Calculated properties

crystal & space group & system & method & atomic volume [Å³/atom] \\
\hline
Ca3Zn3BiSb2H3 & R3 & - & PET-OMat-S (machine-learned potential) & 20.4 \\
RuTiBaAs$_{2}$ & I$\bar{4}$m2 & - & r²SCAN & 22.0 \\
HfNH & F-43m & - & HSE & 10.0 \\
Ga$_{2}$AlN$_{3}$ & Imm2 & - & r²SCAN & 11.1 \\
RuCo$_{2}$Si$_{2}$ & I4/mmm & -1% biaxial strain in the (001) plane & PET-OMat-S (machine-learned potential) & 12.3 \\
PbK$_{2}$Se$_{2}$O$_{8}$ & R$\bar{3}$m & - & r²SCAN & 15.3 \\
ordered Ta$_{0.5}$Nb$_{0.5}$C & Pmmn & - & r²SCAN & 11.2 \\
Al$_{2}$In$_{4}$PSb$_{5}$ & P3m1 & - & r2SCAN+SOC & 31.6 \\